First-principles data

| formula | system | method | remark | result |
|---|---|---|---|---|
| gaseous Bi(SH)3 | name: tris(sulfanyl)bismuth | PBE0-D3(BJ)//ωB97X-D3(BJ) | not checked against measurements | IE_v 8.86 eV; adiabatic ionization energy (AIE) 8.38 eV; vertical electron affinity 0.82 eV; adiabatic electron affinity EA_ad 1.50 eV; vertical detachment energy of the anion 2.82 eV |
| gas-phase protolysis Pt(MeCp)(CH3)3 + N2H4 → Pt(NH2NH)(CH3)3 + MeCpH | MeCpH: 1-methylcyclopentadiene | PW6B95-D3(BJ)//ωB97X-D3(BJ) | the same calculation in ωB97M-V missed its lab check on transition metals' reaction enthalpies | H(products) − H(reactants) at 298 K 141.0 kJ/mol |
| e + PtO(OH) → O + Pt(OH)+ + 2e (dissociative ionization, gas phase) | - | ωB97M-V//ωB97X-D3(BJ) | not checked against measurements; unsure, as CCSD(T) disagrees | thermodynamic threshold energy at 0 K 13.18 eV |
| gaseous GeEt3⁺ | singlet, cation of: triethylgermanium | ωB97X-D3(BJ) | - | zero-point vibrational energy 5.355 eV |
| gaseous PdMe | name: methylpalladium | binary-encounter-Bethe (BEB) theory on Hartree-Fock orbitals with an ωB97M-V threshold | not checked against measurements; Hartree-Fock's electronic state may differ from DFT's | total electron impact ionisation cross-section at 50 eV 8.68 Å²; total electron impact ionisation cross-section at 70 eV 9.12 Å²; total electron impact ionisation cross-section at 100 eV 8.95 Å²; total electron impact ionisation cross-section at 200 eV 7.31 Å²; total electron impact ionisation cross-section at 500 eV 4.44 Å²; total electron impact ionisation cross-section at 1000 eV 2.73 Å² |
| hydroxylated m-ZrO2(-111) at a bridging OH coverage of 4.5 nm⁻² | surface O atom (bonded to H, and to Cl of the adsorbate; donating an H bond to O; 1.2 Å above the adsorbate-free surface's top heavy atom) beside reacted Cl2 (split into Cl (on Zr) and ClHO (with OH from the slab, on Zr)), adsorbed at an areal density of 0.75/nm² | r2SCAN+rVV10 | other products may be lower | oxygen–hydrogen bond length 1.00 Å; d(O–Cl_ads) 1.71 Å; donated H-bond length (H···O) 1.71 Å |
| Cl-covered Al(111) at a coverage of 14.5 Cl atoms/nm², starting from the clean surface | reaction HCl(g) → Cl(surface) + 1/2 H2(g), surface area of 0.83 nm² per cell | rev-vdW-DF2//r2SCAN+rVV10 | r2SCAN+rVV10 missed its lab check; a rebuilt layer, which a real surface needn't reach | mean ΔE_rxn from zero up to this coverage -1.32 eV |
| wet-etch reaction in which aqueous HF2⁻ breaks the Si-Si bond of silicon modeled as a SiH2(OH)-Si(OH)3 cluster | plus 3 explicit H2O, etchant conc. 1 M, proceeding associatively | DLPNO-CCSD(T)/CBS//B3LYP-D4 plus ωB97M-V/SMD solvation | this method missed its lab check; in ωB97M-V/SMD it lies below a neighboring minimum, so is no barrier from that side | G_rel of the 4th TS (H transfer, 25 °C, zero at separated reactants) 66.3 kJ/mol |
| gas-phase dissociative ionization e⁻ + AlCl2(NEtMe) → AlCl(NEtMe)⁺ (rearranged) + Cl + 2 e⁻ | - | B2GP-PLYP-D3(BJ)//ωB97X-D3(BJ) | not checked against measurements | thermodynamic threshold energy at 0 K 11.66 eV |
| the reaction Rh(acac)(cod)* → Rh(acac)* + cod* on Rh(111) precovered with 3.8 NH per nm² | 1.57 nm² cell, acac: acetylacetonate, cod: 1,5-cyclooctadiene | harmonic transition-state theory on RPBE//rev-vdW-DF2 | DFT didn't follow the whole path; may be too fast, as any rise to the separated fragments isn't counted; the reactant is unbound in this method, so this means little | log10 k_f(200 °C) in s⁻¹ -8.2; log10 k_f(300 °C) in s⁻¹ -4.3; log10 k_f(400 °C) in s⁻¹ -1.5 |
| N on O's site in amorphous In-Zn oxide (In:Zn = 1:2) | at an O site originally bonded to Zn at 1.95 Å, Zn at 2.03 Å, In at 2.12 Å, In at 2.51 Å | HSE06 | a learned potential made the glass; not checked against measurements, and a related check on crystals missed; one site in one model; includes a lasting rearrangement of the glass | (1+/1-) level relative to the valence band maximum 1.75 eV |
| O⁻ formation from gaseous HO2 by electron-induced ion-pair dissociation, leaving OH⁺ | parent molecule: hydroperoxyl radical | B2GP-PLYP-D3(BJ)//ωB97X-D3(BJ) | not checked against measurements | thermodynamic threshold energy at 0 K 14.19 eV |